Pd$_{4}$LaSr$_{3}$As$_{4}$ [C2/m] / hybrid DFT (HSE06) / volume 23.3 Å³ per atom
ZnCaGe [P6$_{3}$/mmc] / DFT-PBEsol / volume 21.0 Å³ per atom
Ag$_{4}$Au$_{3}$Mg$_{2}$ [C2/m] / EAM (force field) / volume 17.8 Å³ per atom
Ta3NbAs4Se4 [C2] / PET-OMat-S (machine-learned potential) / volume 19.1 Å³ per atom
Cu3IrIn8 [Pm-3m] / r2SCAN+D3(BJ)-ATM+SOC / volume 20.7 Å³ per atom
Ga$_{3}$AlTe$_{2}$SSe [Cm] / rev-vdW-DF2 / volume 27.2 Å³ per atom
LaIrRhAs2 [P4/nmm] / MACE-MPA-0 (machine-learned potential) / volume 19.1 Å³ per atom
Sr2CuAsO [P21/m] / r2SCAN+rVV10 / volume 20.9 Å³ per atom
Mo$_{2}$WVSi$_{8}$ [Cmm2] / DFT-PBEsol / volume 13.1 Å³ per atom
NiNb$_{4}$Zr$_{4}$ [I4/mmm] / hybrid DFT (HSE06) / volume 19.2 Å³ per atom
CoTi$_{3}$ [C2/m] / DFT (r2SCAN) / volume 14.8 Å³ per atom
ZnSr$_{2}$PAs [P2$_{1}$/m] / DFT (r2SCAN) / volume 27.8 Å³ per atom